{"formula": "reaction Ti(cyclo[CCHCHCHCH])(N(CH3)2)3* → Ti(N(CH3)2)3* + cyclo[CCHCHCHCH]* on Si/Ti-terminated C54-TiSi2(131) (axes a < b < c)", "xc": "r2SCAN+rVV10//rev-vdW-DF2", "remark": "the same calculation in rev-vdW-DF2 missed its lab check; an adsorbate's ring lies on the surface, and has nearly left its metal; the barrier may be too low, as DFT didn't follow the whole path", "reaction barrier measured from the adsorbed reactant [eV]": 0.58}
{"formula": "the reaction cyclo[C(CH3)(SiI2)CHCHCHCH]* → cyclo[C(CH3)(SiI)CHCHCHCH]* + I* on Si-terminated HfSi(210) (axes b < c < a)", "xc": "optB88-vdW//rev-vdW-DF2", "remark": "the same calculation in rev-vdW-DF2 missed its lab check; the top lies below the separated reactants or products", "reaction barrier measured from the adsorbed reactant [eV]": -0.02}
{"formula": "the reaction Ru(cymene)(tmm)* → Ru(cyclo[C(C(CH3)2)CHCHC(CH3)CHCH])(tmm)* + H* on Ru(0001) precovered with 3.8 NH per nm²", "case": "1.59 nm² cell, cymene: p-cymene, tmm: trimethylenemethane", "xc": "RPBE//rev-vdW-DF2", "remark": "the reactant is unbound in this method, so this means little", "reaction barrier measured from the adsorbed reactant [eV]": 0.51}
{"formula": "reaction Ir(acac)(CO)2* → Ir(CH3C(O)CC(CH3)O)(CO)2* + H* on Ir(211) precovered with 7.7 O per nm²", "case": "1.82 nm² cell, acac: acetylacetonate", "xc": "optB88-vdW//rev-vdW-DF2", "remark": "the same calculation in rev-vdW-DF2 missed its lab check on clean surfaces' barriers; an adsorbed state may be short-lived; it may split as it lands", "reaction barrier measured from the adsorbed reactant [eV]": 1.23}
{"formula": "bond scission in adsorbed CH3CHCHC yielding CH2CHCHC* + H* on the Ni/Si termination of NiSi(010) (Miller indices for b < a < c)", "xc": "optB88-vdW//rev-vdW-DF2", "remark": "the same calculation in rev-vdW-DF2 missed its lab check", "reaction barrier measured from the adsorbed reactant [eV]": 1.08}
{"formula": "the reaction SiHF3* → SiHF2* + F* on Si-terminated Mo5Si3(110)", "xc": "optB88-vdW//rev-vdW-DF2", "remark": "the same calculation in rev-vdW-DF2 missed its lab check", "reaction barrier measured from the adsorbed reactant [eV]": 0.93, "saddle-point energy with respect to the gaseous reactant [eV]": 0.63}
{"formula": "reaction AlH2(iPr-amd)* → AlH(iPr-amd)* + H* on Al-terminated NiAl(100)", "case": "iPr-amd: N,N'-diisopropylacetamidinate", "xc": "r2SCAN+rVV10//rev-vdW-DF2", "remark": "the same calculation in rev-vdW-DF2 missed its lab check; the barrier may be far too high, as the path may not begin at the reactant's lowest pose", "reaction barrier measured from the adsorbed reactant [eV]": 0.64, "saddle-point energy with respect to the gaseous reactant [eV]": -2.72}
{"formula": "the reaction CNH2* → NH2* + C* on Pt(111)", "xc": "RPBE//rev-vdW-DF2", "reaction barrier measured from the adsorbed reactant [eV]": 2.21}
{"formula": "dissociation of adsorbed Si2H6 into 2 adsorbed SiH3 on Rh(211) at a Cl precoverage of 5.6 nm⁻²", "case": "lateral cell area: 1.07 nm²", "xc": "optB88-vdW//rev-vdW-DF2", "remark": "the same calculation in rev-vdW-DF2 missed its lab check on clean surfaces' barriers; an adsorbed state may be short-lived; only a state on top of the layer, and a chemisorbed one may have been missed; it may split as it lands; the path may rise further; only an estimate, as no saddle converged", "reaction barrier measured from the adsorbed reactant [eV]": 0.00}
{"formula": "AlF2I* → AlF2* + I* on the Al-terminated D0₂₃ ZrAl3(110) surface", "xc": "r2SCAN+rVV10//rev-vdW-DF2", "remark": "the same calculation in rev-vdW-DF2 missed its lab check", "reaction barrier measured from the adsorbed reactant [eV]": 0.10, "saddle-point energy with respect to the gaseous reactant [eV]": -2.55}
{"formula": "the reaction Ta(CH3)(NH)Cl* → Ta(CH3)Cl* + NH* on N-terminated ε-TaN(10-11)", "xc": "r2SCAN+rVV10//rev-vdW-DF2", "remark": "the same calculation in rev-vdW-DF2 missed its lab check; the saddle has no imaginary mode on a rigid slab", "reaction barrier measured from the adsorbed reactant [eV]": 1.05}
{"formula": "process Mo(NH)I(a) → Mo(HI)N(a) on a β-Mo2N(001) slab terminated by Mo/N", "xc": "r2SCAN+rVV10//rev-vdW-DF2", "remark": "the same calculation in rev-vdW-DF2 missed its lab check; the program warned about an electronic state; a lower path, on which other bonds change too, may exist", "reaction barrier measured from the adsorbed reactant [eV]": 3.27}
{"formula": "WOCl4* dissociation into WCl4* and O* on the Si-terminated (112) surface of tetragonal WSi2 with 7.2 preadsorbed H atoms per nm²", "case": "lateral cell area: 1.24 nm²", "xc": "optB88-vdW//rev-vdW-DF2", "remark": "the same calculation in rev-vdW-DF2 missed its lab check on clean surfaces' barriers; the layer rearranges into a higher form than its reference, and a lower one may exist; DFT didn't follow the whole path", "reaction barrier measured from the adsorbed reactant [eV]": 1.38}
{"formula": "reaction Si2H6* → 2 SiH3* on Ni-terminated δ-Ni2Si(100) (axes b < a < c) precovered with 2.9 CH2CHCH2 per nm²", "case": "lateral cell area: 1.05 nm²", "xc": "RPBE//rev-vdW-DF2", "remark": "the layer rearranges into a higher form than its reference, and a lower one may exist; it may split as it lands; only an estimate, as no saddle converged", "reaction barrier measured from the adsorbed reactant [eV]": 0.84}
{"formula": "reaction HfH(cyclo[CCHCHCHCH])(Cp)* → Hf(cyclo[CCHCHCHCH])(Cp)* + H* on Hf/N-terminated HfN(100)", "xc": "optB88-vdW//rev-vdW-DF2", "remark": "the same calculation in rev-vdW-DF2 missed its lab check", "reaction barrier measured from the adsorbed reactant [eV]": 1.19}
{"formula": "the reaction Ti(CH3)(NH3)Cp2* → Ti(NH3)Cp2* + CH3* on N/Ti-terminated TiN(100)", "xc": "rev-vdW-DF2", "remark": "this method missed its lab check; only an estimate, as no saddle converged", "reaction barrier measured from the adsorbed reactant [eV]": 0.60}